Calculated properties

- Pb4SnTe5 (100) (I4/mmm, #139), 9.1 Å film: r2SCAN ionization energy 4.67 eV
- AlSiTe (R-3m, #166), sheet, 1 layer: LDA+SOC ionization energy 5.10 eV
- LaIrSbO6 (11-20) (P312, #149), 10.6 Å film: HSEsol (remark: doubtful: this k-mesh is coarse for a metal) ionization energy 5.62 eV
- ScAlO3 (P21/m), (010) surface, 6.5 Å film: HSE12s ionization energy 6.60 eV
- AgCd2AlSe4 (100) (I-42m, #121), 6.0 Å film: HISS ionization energy 6.69 eV
- Na2CdSnS4 (100) (I-4, #82), 6.4 Å film: sX-LDA ionization energy 6.64 eV
- InGa2TeSe2 (Cm, #8), sheet, 2 layers: LDA (remark: doubtful) ionization energy 5.20 eV
- SrI2 (Pbca), (010) surface, 7.6 Å film: PBEsol+D3(BJ) ionization energy 6.30 eV
- BaSr2CrF8 (110) (P-1, #2), 10.6 Å film: r2SCAN+rVV10 ionization energy 4.64 eV
- Mg3Zn3S5Se (Cm), (010) surface, 5.9 Å film: LDA ionization energy 5.99 eV
- Sb2AsSe2 (C2/m, #12), sheet, 1 layer: r2SCAN+D3(BJ) ionization energy 4.44 eV
- Ra2AsI (R-3m), (11-20) surface, 7.4 Å film: r2SCAN+D3(BJ)-ATM ionization energy 2.87 eV
- MgCd2Zn2Se5 (11-20) (R3m, #160), 8.3 Å film: LDA ionization energy 5.99 eV
- Ca2CrSbO6 (P21/c), (010) surface, 11.0 Å film: HSE12s ionization energy 6.39 eV
- Ag2GeS3 (010) (Cc, #9), 18.1 Å film: r2SCAN+D3(BJ)-ATM ionization energy 6.00 eV
- MgAg2SiS4 (100) (I-42m, #121), 13.7 Å film: HSEsol ionization energy 6.94 eV
- GeO2 (010) (Cc, #9), 4.5 Å film: PBEsol ionization energy 8.28 eV
- CsBeCl3 (C2/m), (110) surface, 20.9 Å film: r2SCAN+D3(BJ) ionization energy 6.77 eV
- GaInAs2 (Pmc21), (110) surface, 3.6 Å film: PBEsol ionization energy 5.21 eV
- La2SeF2Cl2 (R-3m, #166), sheet, 2 layers: r2SCAN+D3(BJ) ionization energy 7.03 eV
- AgFeO2 (C2/c), (001) surface, 5.0 Å film: HSE06 ionization energy 5.71 eV
- RbK2P (Fm-3m), (110) surface, 11.2 Å film: HSE06 ionization energy 2.55 eV
- Cd2Mn3O8 (110) (C2/m, #12), 10.0 Å film: HSE06 (remark: not the ground state) ionization energy 6.91 eV
- Rb5H3Cl2 (C2/m), (010) surface, 4.3 Å film: r2SCAN+D4 (remark: doubtful: the cells may differ in a second way, such as a distortion that only some of them made, so their differences needn't come from the stated change) ionization energy 3.87 eV